formula & space group & case & method & volume V from the PBE functional revised for solids (PBEsol) [Å³/atom] & PBEsol formation energy [eV/atom] \\
\hline
ScRu4B4 & I41/acd & compare: mixture & PBEsol & 11.02 & -0.483 \\